{"formula": "RuCp2–O₂–H₂ thermal Ru ALD process on Ru(101̄1)", "case": "doses: 10 Pa for 2 s then 100 Pa for 10 s then 100 Pa for 10 s, with 5 s purges", "xc": "a mean-field microkinetic model on rev-vdW-DF2 (worse than guessing on published processes)", "remark": "this model missed its lab check; the model has no sink for the precursor's carbon, so any that stays limits growth; no sign that the precursor is stable; rests on which adsorbates are assumed to crowd each other; the precursor may go on decomposing, so the real window may end far lower; the film may be impure; the window has gaps", "upper edge of the ALD window within the scanned range of 50 to 400 °C [°C]": 400}